{"compound": "bare W(110)", "system": "reaction Hf(MeCp)2Me(OMe) → C14H19HfO* + H* (by C-H scission; Hf(MeCp)2Me(OMe) = methoxo(methyl)bis(methylcyclopentadienyl)hafnium) at a full inhibitor layer of aniline (bound by aniline → C6H6N* + ½ H2; 2.0 per nm²), 1.48 nm² cell", "method": "r2SCAN+rVV10", "reacting C-H distance at the transition state [Å]": 1.60, "reacting H-W distance at the transition state [Å]": 1.85, "reacting C-W distance at the transition state [Å]": 2.32}
{"compound": "bare Ru(0001) slab", "system": "reaction HfCp(NMe2)3 → C11H22HfN3* + H* (by C-H scission; HfCp(NMe2)3 = (cyclopentadienyl)tris(dimethylamido)hafnium) at a full inhibitor layer of benzenethiol (bound by PhSH → C6H5* + S* + ½ H2; 1.9 per nm²), less one molecule per cell,, 1.57 nm² supercell", "method": "r2SCAN+rVV10", "reacting C-H distance at the transition state [Å]": 1.47, "reacting H-Ru distance at the transition state [Å]": 1.68, "reacting C-Ru distance at the transition state [Å]": 2.09}